Q: What does DFT-HSE06 give for a neutral Ir vacancy in Sc2IrAl (space group Fm-3m) (32-atom cell, from the pure elements) (remark: doubtful: it includes the strain energy of another functional's geometry)?
A: The defect formation energy is 3.34 eV.

Q: What does DFT-r2SCAN give for a (100) slab of Hf₄Ru₃Ir (thickness ≈ 11 Å, indexed as {110} in the underlying cubic cell, Fe substituted for the outermost Ru)?
A: The net moment is 0.20 μB per atom.

Task: estimate the DFT-HSE06 result for monoclinic MgGaSnN₃ (space group #9).
Answer: computed widest gap near the Fermi level 2.472 eV and computed gap between filled and empty levels 2.472 eV

Task: estimate the DFT (LDA) result for the (0 1 0) surface plane of orthorhombic ScNbCo₂Sb₂ (space group #31) (8.4 Å thick layer).
Answer: computed band gap 0.17 eV